We ran HSE06 on Mg4TaNbN6 [Cm, No. 8] (remark: doubtful: it includes the strain energy of another functional's geometry) and found that its energy of mixing from Mg2TaN3 and Mg2NbN3 in the Cmc21 structure is 13.52 meV/atom.